First-principles data

crystal & symmetry & case & functional & D(E) averaged from about 0.4 eV below to about 0.4 eV above E$_{F}$ [states/eV per atom] \\
\hline
Ru3 Sc1 Ti2 & P4/mmm & neutral Ti$_{Ru}$ (next to 6 Ru, 4 Sc and 4 Ti), 54 atoms per supercell & r²SCAN & 0.440 \\
C4 Ta1 Ti4 V3 & R3m & - & OFR2 & 0.796 \\